Computed values

Formula  Space group  System  Method  Remark  Result
Rb2PoCl6  I4/m  (101) surface, 17.9 Å film  BEEF-vdW  doubtful: it includes the strain energy of another functional's geometry  E_surf 0.13 J m-2
K4As3PH4  P1  -  PET-MAD-S 1.6 (machine-learned potential)  -  transverse sound velocity vt of the polycrystalline aggregate 1.560 km s⁻¹; Debye characteristic temperature from elastic data 172.7 K
Co2ZrGe2 (cobalt zirconium germanide)  I4/mmm  (100) facet, 3.8 Å thick  r2SCAN+rVV10  -  E_surf 2.21 J m-2
(001)-oriented intermetallic V4Al5 surface  I4/mmm  5.3 Å thick  DFT-PBEsol  -  vacuum work function 4.35 eV
Ti2PdN (titanium palladium nitride)  P63/mmc  (11-20) facet, 4.4 Å thick  PET-MAD-S 1.6 (machine-learned potential)  -  E_surf 2.38 J m-2
CaPb2SnTe4 (calcium lead tin telluride)  P2/m  v_Te^0 center (next to 1 Ca, 3 Pb and 2 Sn), 32-atom supercell, elemental reference states  MACE-MPA-0 (machine-learned potential)  -  E_f 1.90 eV
Ga3AlN3As  Pm  Hg_Ga center (site 4 of 6), 1 out of 12  TM  doubtful: it includes the strain energy of another functional's geometry  substitution energy E_sub 1.26 eV
intermetallic Sc4ZrCu5  P4/mmm  -  DFT-PBEsol  -  frequency of the lowest Γ-point optical mode (negative values denote imaginary frequencies) 58.68 cm-1
Mg3La2Pd2  C2/m  (100) surface, 14.4 Å film  DFT-PBEsol  -  E_surf 1.10 J m-2
intermetallic CoCu8  I4/mmm  -  PET-OMat-S (machine-learned potential)  -  cell volume per atom 11.7 A^3/atom
Y3FeAg  P21/m  -  DFT-HSE06  -  N(E) within ~0.2 eV of EF 0.741 states/eV per atom
(010)-oriented intermetallic Sc3Cu surface  Immm  4.8 Å thick  DFT-r2SCAN  -  vacuum work function 3.40 eV